An In atom (with a share of the trapped electrons; neighbours O at 2.12, 2.17 and 2.33 Å; nearest metal Zn at 2.62 Å; 2.9 Å from the defect) at interstitial H (charge -1; as a hydroxyl; nearest metals Zn at 2.5 Å, Ga at 2.7 Å, In at 2.7 Å, Zn at 2.7 Å and In at 2.9 Å) in amorphous InGaZnO_x (In/Ga/Zn molar ratio 3/1/1) was studied in LAK ΔSCF on r2SCAN geometries (remark: not checked against measurements; a learned potential made the glass; it may ionize in a larger cell; metals trap two of the electrons, and in HSE06 such forms are almost never as stable as charge +1; without the cell's charged background, about 0.2 eV higher per unit of positive charge), where its ΔE<sub>B</sub>(In 3d) with respect to the pristine-film In average equals -0.58 eV. The reaction La-O + CH3OH → La-OCH3 + H-O of one molecule with one La-O bond in non-crystalline La<sub>2</sub>Si<sub>2</sub>O<sub>7</sub> (reaction at one typical 2.74 Å bond, where the attacked La has 7 O ligands and the departing O binds 4 La at 94°, 105° and 133° to that bond) was studied in transition-state theory on r2SCAN+rVV10 (remark: not checked against measurements; a learned potential made the glass; other bonds change too; the search is unsure in glasses with a metal; no tunnelling or back reaction), where its decadic logarithm of the rate coefficient in s⁻¹ for a molecule in the site neighbouring the bond at 400 °C equals 11.4, its log10(r/s⁻¹) for the per-bond rate r at 400 °C and an equilibrium gas pressure of 1 bar equals -10.2, its decadic logarithm of the rate coefficient in s⁻¹ for a molecule in the site neighbouring the bond at 900 °C equals 12.2 and its log10(r/s⁻¹) for the per-bond rate r at 900 °C and an equilibrium gas pressure of 1 bar equals -4.6. Within LAK on r2SCAN geometries, an In atom (bonded to 5 O at 2.10 to 2.15 Å) in amorphous In-Zn oxide (In:Zn = 5:1) (defect-free, quenched sample 6) (remark: such values missed their lab check, which had only other elements; a learned potential made the glass) is found to have a ¹¹⁵In NQCC (C_Q) of 213 MHz. Within DD-r2SCAN, the complex formed by manganese at the gallium position and silicon at the gallium position in wurtzite GaN [P6<sub>3</sub>mc] (lowest-energy configuration for each charge state) (remark: the pair may not be bound; not checked against measurements) is found to have a lowest of the three principal elastic dipole components, charge +2, Fermi level pinned to the VBM (positive = lattice dilation) of -12.5 eV, a middle eigenvalue of the elastic dipole tensor, charge state +2, E<sub>F</sub> at the valence band maximum (positive for lattice expansion) of -5.5 eV and a P<sub>max</sub>(q = +2, E<sub>F</sub> = E<sub>VBM</sub>), largest eigenvalue of the elastic dipole tensor (positive = expansion) of 1.3 eV. Within ωB97M-V/SMD//B3LYP-D4 with no outer waters, the aqueous [Sr(C<sub>4</sub>H<sub>4</sub>O<sub>6</sub>)(OH)(H<sub>2</sub>O)<sub>5</sub>]⁻ ion (distorted pentagonal bipyramidal, singlet, ligand bound by 1 carboxyl O, protonated at alcohol O ×2; ligand, in any protonation state: L-tartrate) is found to have a Sr–O(carboxy) WBI of 0.07, a Sr–hydroxido Wiberg BO of 0.07, a smallest WBI between Sr and a coordinated water molecule of 0.04 and a maximum Sr–OH₂ Wiberg bond index of 0.06. P on Si's site next to a vacancy of Si in α-quartz SiO2 [P3221] (net spin 1 μB at charge 0 and 0 μB at charge -1, in a metastable form at charge -1) was studied in DD-r2SCAN (remark: one vibration describes it poorly; such values missed their lab check), where its S (q = 0, from the q = -1 geometry) equals 59, its accepting-mode phonon energy ħΩ for charge state 0, along the 0/-1 configuration coordinate equals 34 meV, its S (q = -1, from the q = 0 geometry) equals 45, its accepting-mode phonon energy ħΩ for charge state -1, along the 0/-1 configuration coordinate equals 47 meV and its 0 K emission peak width (FWHM) for capture of a VBM hole by the -1 charge state equals 0.63 eV. An O atom (neighbours Ga at 1.85 Å (which has 4 O), In at 2.09 Å (5 O), In at 2.14 Å (4 O); 2.57 Å from the defect) at an O vacancy (charge +2; the missing O was bonded to 3 In; nearest metals In at 2.2 Å, In at 2.4 Å, In at 2.7 Å, Ga at 2.8 Å and Zn at 3.3 Å) in amorphous InGaZnO_x (In/Ga/Zn molar ratio 2/3/1) (broadening of 1 eV, energy axis shifted so the ZnO peak matches experiment) was studied in r2SCAN with a full core hole (remark: not checked against measurements; a learned potential made the glass), where its X-ray absorption cross-section σ at O K-edge peak 1 of 3 equals 1.07 Mb, its cross section at the 2nd of 3 maxima in the O K-edge NEXAFS equals 0.83 Mb and its σ<sub>abs</sub> at the 3rd of 3 O K-edge peaks equals 0.60 Mb. Within ωB97M-V without VV10//ωB97X-D3(BJ), gaseous SbCl2(OtBu) (name: (tert-butoxo)dichloroantimony) (remark: not checked against measurements) is found to have a static electronic polarizability (α<sub>xx</sub> + α<sub>yy</sub> + α<sub>zz</sub>)/3 of 18.0 Å³. Interstitial Cl at the perfect screw dislocation in Ge [Fd-3m] (Burgers vector 1/2⟨110⟩, line along ⟨110⟩, core structure: glide set, reconstructed with a double period, one defect per 16.1 Å of line) was studied in HSE06 on r2SCAN geometries (remark: the same calculation in r2SCAN missed its lab check in Si; the clean core has a lower form, which was corrected for; an electronic state is unsure), where its dislocation binding energy for a Fermi level 0.17 eV above the valence band maximum, positive if attractive equals 2.49 eV and its dislocation binding energy for a Fermi level 0.42 eV above the valence band maximum, positive if attractive equals 2.49 eV. B replacing one Si atom near the interface of the SiO<sub>2</sub>/Si(001) stack after H addition (depth in Si = 0.6 Å, relative to interface 1) was studied in HISS (remark: one site in one model; shallow levels aren't counted), where its stable charge state throughout the Si band gap equals 0.00 e. Within harmonic transition-state theory on optB88-vdW//rev-vdW-DF2, CH<sub>3</sub>CH<sub>2</sub>I* → CH<sub>2</sub>CH<sub>2</sub>I* + H* on Mo(110) precovered with 3.6 PF<sub>3</sub>/nm² (lateral cell area: 1.12 nm²) (remark: the same calculation in rev-vdW-DF2 missed its lab check on clean surfaces' barriers; any barrier to entering the layer is left out; the saddle is mainly another motion than the bond's breaking; further bonds break past the saddle) is found to have a log10 of the reactive sticking probability at 300 °C, assuming no blocking by the layer of 0.0. Within r2SCAN+rVV10, a freestanding SnO<sub>2</sub> thin film with (001) surfaces and 3 cation layers derived from the orthorhombic α-PbO<sub>2</sub>-type structure (Pbcn) (bare slab, Miller indices for a 4.7 × 5.7 × 5.2 Å cell) (remark: not checked against measurements; the k-mesh can miss a band edge) is found to have an energy from the valence band maximum to the vacuum level (average of both surfaces) of 7.52 eV, a mean electron affinity of the two faces of 6.34 eV and a theoretical E<sub>gap</sub> (counting any surface states) of 1.2 eV. an isolated slab with 6 metal-atom layers built from bulk P21/c HfO<sub>2</sub> in the (-111) orientation (2 substitutional Dy (Hf site, second cation layer) and 1 V_O per 44 Å² supercell, clean slab) was studied in LDA on r2SCAN+rVV10 geometries (remark: not checked against measurements; includes a move of the O vacancy to the surface), where its solution energy per Dy, taking up bixbyite Dy<sub>2</sub>O<sub>3</sub> and giving off monoclinic HfO<sub>2</sub> equals 0.124 eV per Dy and its E<sub>vac</sub> offset change vs. undoped film (dopant-side face − far face) equals -0.38 eV. Within HISS, arsenic at the oxygen position in α-Al<sub>2</sub>O<sub>3</sub> [R-3c] (net magnetization 0 μB (q = +3), 1 μB (q = +2), metastable geometry for q = +2) (remark: it has rearranged away from the named sites; one charge is never the lowest (negative U); such values missed their lab check) is found to have an energy released on relaxing charge state +3 from the equilibrium geometry of charge state +2 to its own of 2.09 eV, a S (q = +3, from the q = +2 geometry) of 50, an accepting-mode phonon energy ħΩ for charge state +3, along the +3/+2 configuration coordinate of 37 meV, an energy released on relaxing charge state +2 from the equilibrium geometry of charge state +3 to its own of 1.94 eV, a S (q = +2, from the q = +3 geometry) of 53 and an accepting-mode phonon energy ħΩ for charge state +2, along the +3/+2 configuration coordinate of 32 meV. Within PBEsol, the RuAl(110)-supported Ag_4 cluster (bare support) (not reacted with the substrate) (remark: the same calculation in r2SCAN+rVV10 missed its lab check) is found to have an energy of the non-flat (heaped or upright) geometry referenced to the flat-lying geometry of 0.94 eV. Within PBEsol, Zn diffusion along the coincidence interface of Cu(111) with N-terminated WC-type TaN(0001) (matched at 4:3 surface cells, rotated by 30°, TaN strained by -0.6% and -0.6%) (remark: the same calculation in r2SCAN missed its lab check; an idealized interface) is found to have a segregation energy referenced to the solute's lowest-energy site in bulk Cu (negative values favor segregation) of -0.04 eV.